formula & space group & system & theory & result \\
\hline
trigonal Pt1 Se8 Sn1 V2 & P3m1 & -2% biaxial strain in the (0001) plane & rev-vdW-DF2 & N(E) within ~0.4 eV of EF 0.495 states/eV per atom; spin polarisation in the vicinity of the Fermi level 57.71 %; maximum atom-resolved spin moment 1.253 μ_B; E_strained − E_unstrained 7.005 meV atom⁻¹; mean in-plane stress σ∥ (positive = tensile) -2.610 GPa \\
trigonal Hg2 Pb2 S3 Se1 & P3m1 & - & PET-OMat-S (machine-learned potential) & formation energy -0.26 eV/atom \\